Calculated properties

| Compound | Symmetry | Theory | Result |
|---|---|---|---|
| monoclinic Ca3GaN3 | Cm | r2SCAN | density 3.63 g/cm³; cohesive energy 4.26 eV/atom |
| hexagonal CaZnPH | P63mc | r2SCAN | density 3.44 g/cm³; energy above competing phases -54 meV/atom; cohesive energy 3.15 eV/atom |